| Formula | Symmetry | Case | Theory | Volume per atom [Å³ per atom] |
|---|---|---|---|---|
| monoclinic In3GaAl2As6 | Cm | -1.2% biaxial strain in the (001) plane | SevenNet-l3i5 (machine-learned potential) | 26.2 |
| HfV2SnS8 | P2/m | spins ferromagnetic | rVV10 | 20.6 |
| hexagonal RhCo7 | P-6m2 | - | SevenNet-l3i5 (machine-learned potential) | 11.3 |
| Na2AgAuTe2 | P-6m2 | - | LDA | 24.5 |